At the VASP (PBE) level, the TiN gate on 1.8 nm HfO2 with a 0.5 nm SiO2 interfacial layer, 3 N in the oxygen plane and 4 Re in the plane of contact shows a threshold voltage of 0.219 V, a log10 of the gate leakage of -2.33 A/cm², a channel charge of 8.93 10¹²/cm² and an effective work function of 4.41 eV. At the DFT code (LDA) level, the ZrN electrode on 1.8-nm-thick HfO2 and 0.7-nm-thick SiO2 with 1 Al and 1 Y atoms in the capping plane plus 3 oxygen-plane and 4 contact-plane vacancies shows a threshold voltage of 0.396 V, a log10 of the gate leakage of -4.36 A/cm², an effective work function of 4.60 eV and a work of separation of 8.19 J/m².